Simulation summary

crystal; symmetry; system; method; result
tetragonal CsRbOs4O12; #119; -3% biaxial strain in the (001) plane; PW91; N(E) within ~0.4 eV of EF 0.498 states/eV per atom
monoclinic Ni4GeSi3; #6; +1.5% uniaxial strain along [001], other dimensions held; MACE-MPA-0 (machine-learned potential); "strain energy Es 1.871 meV atom⁻¹; stress along the uniaxial loading direction (positive for tension) 3.140 GPa"
tetragonal Sr3HfTiO7; #107; -; PBEsol; cell volume per atom 13.7 A^3/atom
trigonal YScInN3; #156; +1.6% biaxial strain in the (10-10) plane; PBEsol; cell volume per atom 12.9 A^3/atom
monoclinic Mg2GeSiN4; #7; -0.75% uniaxial strain along [010]; PBE; effective mass of electrons 0.30 m_0
Mo2SSe3; -; sheet, +3% uniaxial strain along a shortest lattice vector, other dimensions held; PBEsol; "strain energy Es 9.248 meV atom⁻¹; in-plane uniaxial stress (+ tensile, − compressive) 3.299 N/m"
fluorite-type PtAl2; Fm-3m; -; PBE; "N(E) within ~0.2 eV of EF 0.398 states/eV per atom; mean magnitude of the group velocity on the Fermi surface 9.857 10⁵ m/s"
L12 Pd3Au; -; -1% biaxial strain in the (110) plane; PET-OMAD-S (machine-learned potential); lowest ω_opt(Γ) (< 0 if imaginary) 128.2 cm^-1